Calculated properties

DFT (r2SCAN) predicts that a pair made of a Ca dopant on an Al site and interstitial Cu (Ca_Al–Cu_i) in alpha-Al2O3 (in its lowest form at each charge) (remark: the supercell may bias an open shell's anisotropy; not checked against measurements) has a lowest of the three principal elastic dipole components, charge +2, Fermi level pinned to the VBM (positive = lattice dilation) of 30.5 eV, an intermediate principal component of the defect elastic dipole in charge state +2, Fermi energy at the valence-band maximum, positive for a defect that expands the host of 32.4 eV and a maximum principal elastic dipole, charge +2, EF − E_VBM = 0 (positive for expansion) of 56.5 eV. DFT (r2SCAN) gives a pair made of a Mn dopant on a Ga site and a Si dopant on a Ga site (Mn_Ga–Si_Ga) in wurtzite GaN (No. 186) (in its lowest form at each charge) (remark: not checked against measurements) an algebraically smallest eigenvalue of Pij, the elastic dipole tensor, in the 0 charge state (positive if the crystal expands) of -2.8 eV, a P2 (q = 0), elastic dipole tensor eigenvalue with P1 ≤ P2 ≤ P3 (positive for expansion) of -2.4 eV and a largest principal value of the elastic dipole tensor in charge state 0 (positive for lattice expansion) of -0.9 eV. HSEsol gives Ta on Hf's site next to Y on Hf's site in monoclinic HfO2 (P21/c) (in its lowest form at each charge) (remark: the supercell may bias an open shell's anisotropy; not checked against measurements) a lowest of the three principal elastic dipole components, charge +1, Fermi level pinned to the VBM (positive = lattice dilation) of 1.3 eV, an intermediate principal component of the defect elastic dipole in charge state +1, Fermi energy at the valence-band maximum, positive for a defect that expands the host of 3.6 eV and a maximum principal elastic dipole, charge +1, EF − E_VBM = 0 (positive for expansion) of 5.2 eV. DFT (r2SCAN) predicts that a pair made of an Al dopant on an Y site and a Hf dopant on an Y site (Al_Y–Hf_Y) in bixbyite Y2O3 (in its lowest form at each charge) (remark: the supercell may bias an open shell's anisotropy; unreliable, as a carrier is only weakly bound; not checked against measurements) has an algebraically smallest eigenvalue of Pij, the elastic dipole tensor, in the 0 charge state (positive if the crystal expands) of -22.2 eV, a P2 (q = 0), elastic dipole tensor eigenvalue with P1 ≤ P2 ≤ P3 (positive for expansion) of -9.5 eV and a largest principal value of the elastic dipole tensor in charge state 0 (positive for lattice expansion) of -7.4 eV. DFT (r2SCAN) gives Al on Si's site next to N on O's site in α-quartz SiO2 (P3221) (in its lowest form at each charge) (remark: the pair may not be bound; the supercell may bias an open shell's anisotropy; not checked against measurements) a lowest of the three principal elastic dipole components, charge -1, Fermi level pinned to the VBM (positive = lattice dilation) of 1.3 eV, an intermediate principal component of the defect elastic dipole in charge state -1, Fermi energy at the valence-band maximum, positive for a defect that expands the host of 1.7 eV and a maximum principal elastic dipole, charge -1, EF − E_VBM = 0 (positive for expansion) of 5.3 eV. DFT (r2SCAN) gives a pair made of an Al dopant on a Si site and C on the Si site (Al_Si–C_Si) in 4H-SiC (No. 186) (in its lowest form at each charge) (remark: not checked against measurements) an algebraically smallest eigenvalue of Pij, the elastic dipole tensor, in the 0 charge state (positive if the crystal expands) of -13.6 eV, a P2 (q = 0), elastic dipole tensor eigenvalue with P1 ≤ P2 ≤ P3 (positive for expansion) of -7.5 eV and a largest principal value of the elastic dipole tensor in charge state 0 (positive for lattice expansion) of -5.6 eV. hybrid DFT (HSE06) predicts that Ga on Zr's site next to Ga on Zr's site in monoclinic ZrO2 (P21/c) (in its lowest form at each charge) (remark: not checked against measurements) has an algebraically smallest eigenvalue of Pij, the elastic dipole tensor, in the 0 charge state (positive if the crystal expands) of -8.4 eV, a P2 (q = 0), elastic dipole tensor eigenvalue with P1 ≤ P2 ≤ P3 (positive for expansion) of -5.5 eV and a largest principal value of the elastic dipole tensor in charge state 0 (positive for lattice expansion) of 3.8 eV.